{"compound": "MnP-type iridium monosilicide", "system": "Feᵢ", "method": "r²SCAN", "binding energy of a single interstitial Fe atom [eV]": -1.22, "lattice volume expansion due to a single iron interstitial [Å^3]": 15.7, "change in the cell's net magnetic moment due to a single iron interstitial [μB]": 1.78}
{"compound": "rhombohedral TaHfC₂", "space_group": "#166", "system": "Feᵢ", "method": "r²SCAN", "binding energy of a single interstitial Fe atom [eV]": -5.19, "lattice volume expansion due to a single iron interstitial [Å^3]": 17.4, "change in the cell's net magnetic moment due to a single iron interstitial [μB]": 1.94}
{"compound": "monoclinic ordered Hf₀.₅Ti₂.₅C₂", "space_group": "#12", "system": "Feᵢ", "method": "GGA-PBEsol", "binding energy of a single interstitial Fe atom [eV]": -1.58, "lattice volume expansion due to a single iron interstitial [Å^3]": 7.5, "change in the cell's net magnetic moment due to a single iron interstitial [μB]": 0.00}
{"compound": "orthorhombic GaFe₅", "space_group": "#65", "system": "Feᵢ", "method": "r²SCAN", "binding energy of a single interstitial Fe atom [eV]": -4.17, "lattice volume expansion due to a single iron interstitial [Å^3]": 20.6, "change in the cell's net magnetic moment due to a single iron interstitial [μB]": 2.58}
{"compound": "Ti4AlC3", "space_group": "P63/mmc", "system": "interstitial Fe", "method": "LDA", "binding energy of a single interstitial Fe atom [eV]": -1.29, "lattice volume expansion due to a single iron interstitial [Å^3]": 3.5, "change in the cell's net magnetic moment due to a single iron interstitial [μB]": 0.00}
{"compound": "cubic ordered Cd₀.₈₇₅Zn₀.₁₂₅Te", "space_group": "#216", "system": "Feᵢ", "method": "r2SCAN+rVV10", "remark": "with one Cd atom pushed out of its site, may include the filling of a band, with the framework broken", "binding energy of a single interstitial Fe atom [eV]": -2.80}
{"compound": "orthorhombic perovskite gadolinium orthogallate", "system": "Feᵢ", "method": "r²SCAN", "remark": "with the framework broken", "binding energy of a single interstitial Fe atom [eV]": -5.50}
{"compound": "cubic Hf₃ScN₄", "space_group": "#221", "system": "Feᵢ", "method": "r²SCAN", "remark": "sensitive to the k-mesh", "binding energy of a single interstitial Fe atom [eV]": -7.07}